Hf₀.₅Zr₀.₅O₂:Ti (Pca2₁, Ti on 6.25% of cation sites), epitaxial constraint: polar phase (111), biaxial strain -2%, orientation of lowest energy for this phase, 1 SQS, Hf₁₅Zr₁₅Ti₂O₆₄ | DFT (r2SCAN) (remark: not checked against measurements) | shortest axis of the pseudocubic unit cell 5.005 Å | intermediate pseudocubic lattice parameter 5.022 Å | largest pseudocubic lattice parameter 5.212 Å
gas-phase abstraction pathway from SiCl(CH₃)₃ + H to Si(CH₃)₃ + HCl | ωB97X-D3(BJ) | H-Cl distance (new bond, second product) 1.28 Å | MBO of the newly formed H–Cl bond in product 2 0.99